DFT results

With r2SCAN+rVV10, we obtain for a surface As atom (bonded to Ga, and to O and Ru of the adsorbate; 1.5 Å above the adsorbate-free surface's top heavy atom) beside intact adsorbed RuO4 on clean In$_{0.5}$Ga$_{0.5}$As(110) surface (at a coverage of 0.69/nm²) (remark: the alloy is an ordered stand-in; a bond of the surface opens) a bond length As-Ga of 2.54 Å, a bond length As-O (to the adsorbate) of 1.90 Å and a bond length As-Ru (to the adsorbate) of 2.43 Å.